MoMnAs [F-43m] | r²SCAN | enthalpy of formation -0.12 eV per atom
La3Rh2InGa2 [Amm2] | SevenNet-0 (machine-learned potential) | enthalpy of formation -0.71 eV per atom
Ga3Al2B3P8 [P222] | LDA (remark: doubtful: it includes the strain energy of another functional's geometry) | enthalpy of formation -0.26 eV per atom
In3Se3S [R-3m] | PET-MAD-S 1.6 (machine-learned potential) | enthalpy of formation -0.64 eV per atom
Na2AgAsS4 [I-4] | PBEsol | enthalpy of formation -0.53 eV per atom
InAlSe2 [Pmn2_1] | AM05 | enthalpy of formation -0.51 eV per atom
Zn2Sn2BiAsSb2 [P1] | AM05 | enthalpy of formation 0.07 eV per atom
HfCuZn [P-6m2] | LDA (remark: doubtful: it includes the strain energy of another functional's geometry) | enthalpy of formation -0.19 eV per atom
Ti2CrCN2 [Immm] | r²SCAN+rVV10 (remark: doubtful: it includes the strain energy of another functional's geometry) | enthalpy of formation -1.35 eV per atom
BaCaNi4Ge2 [P-6m2] | r²SCAN | enthalpy of formation -0.41 eV per atom
FrK2CrO4 [I-42m] | r²SCAN | enthalpy of formation -1.98 eV per atom
Au5Ag2 [C2/c] | BLYP (remark: doubtful: it includes the strain energy of another functional's geometry) | enthalpy of formation 0.04 eV per atom